First-principles data

AgYSb<sub>2</sub> [#129], r2SCAN structure; LAK + Boltzmann transport with a constant relaxation time (remark: the same calculation in r2SCAN missed its lab check on Hall coefficients for a constant mean free path; a component's sign depends on the scattering that is assumed; may not be converged; so anisotropic that a polycrystal's value can lie far from the mean); ordinary Hall effect (OHE) coefficient in a weak a-axis magnetic field at 295 K (negative for electrons) -17.5 ×10⁻¹⁰ m³/C; R<sub>H</sub> (ordinary, B → 0, B ∥ c, T = 295 K, negative if electron-like) -0.956 ×10⁻¹⁰ m³/C; direction-averaged ordinary low-field Hall coefficient R<sub>H</sub> at 295 K (negative for electrons) -12.0 ×10⁻¹⁰ m³/C